r2SCAN predicts that a (118)-oriented LuP3Pt7Sr2 surface in I-4m2 has a γ_surf of 1.18 J/m^2.
r2SCAN predicts that YTi2Fe9 in P4/mbm has a largest atomic magnetic moment of 2.74 Bohr magnetons, a net magnetization of 1.27 T and an absolute spin polarisation at the Fermi level of 38 %.